Calculated properties

PBEsol on HSE06 geometries predicts that the F–Sc complex (F_C–Sc_Si) in 4H-SiC (space group P6_3mc, #186) (4H polytype, charge -1, spin 1/2, on the hexagonal site of Si and the quasi-cubic site of C, about Cs symmetry, nucleus: Si with 4 C at 1.88 to 1.90 Å, 5.18 Å from the atom with the most spin, mean of 2 alike) has a net spin on the atom (in its Voronoi cell) of 0.022 electrons. r2SCAN on HSE06 geometries predicts that a Ti-for-Hf substitution (Ti_Hf) in orthorhombic HfO2 (space group Pca2_1, #29) (charge +1, spin 1/2, about C1 symmetry, nucleus: Hf with 7 O at 2.03 to 2.26 Å, 2.26 Å from the atom with the most spin) (remark: a lower, rearranged state exists; the electron may be partly the host's own) has a net spin on the atom (in its Voronoi cell) of -0.005 electrons. r2SCAN on HSE06 geometries gives the Y–vacancy complex (Y_Zr–V_O) in ordered Hf0.5Zr0.5O2 (space group Pc, #7) (polar orthorhombic phase, Hf and Zr in alternate (001) planes, charge 0, spin 1/2, on the O site with 1 Hf and 2 Zr at a mean 2.11 Å, about C1 symmetry, nucleus: Hf with 6 O at 2.03 to 2.20 Å, with the most spin) a net spin on the atom (in its Voronoi cell) of 0.236 electrons. r2SCAN on HSE06 geometries predicts that the B–Si complex (B_Si–Si_N) in beta-Si3N4 (space group P6_3/m, #176) (charge +1, spin 1/2, on the N site with 3 Si at a mean 1.73 Å, about C1 symmetry, nucleus: Si with 1 N at 1.94 Å, 1 B at 2.17 Å and 2 Si at 2.21 Å, part of the defect and with the most spin) has a net spin on the atom (in its Voronoi cell) of 0.346 electrons.